First-principles data

Formula  Space group  Method  Shear modulus [GPa]  Young's modulus [GPa]
A15 Nb3Al  Pm-3n  PBE  31  88
lanthanum oxyiodide  R-3m, rhombohedral  r²SCAN+rVV10  18  46